Computed values

r²SCAN molecular dynamics run on fluorinated anatase TiO2(101), with 5.2 terminal F and 5.2 bridging F per nm², recoil ejection of F from the surface, fluorine at the very top of the slab, attached through 1 F–Ti bond, recoiling perpendicularly outward, 0 K, 1.16 nm² cell (remark: not checked against measurements) finished: outward kinetic energy left to the F once it has escaped (estimated after a recoil of 6.392 eV) = 0.28 eV, outward kinetic energy left to the F once it has escaped (estimated after a recoil of 8.08 eV) = 2.09 eV
r²SCAN molecular dynamics run on rearranged form of amorphous HfO2 with F, recoil ejection of F from the surface, kick along the outward normal to the F atom, which has 1 F-Hf bond to the surface and is outermost, 1.19 nm² cell at 0 K (remark: not checked against measurements; a learned potential made the glass) finished: outward kinetic energy left to the F once it has escaped (estimated after a recoil of 8.365 eV) = 0.52 eV, outward kinetic energy left to the F once it has escaped (estimated after a recoil of 10.55 eV) = 2.69 eV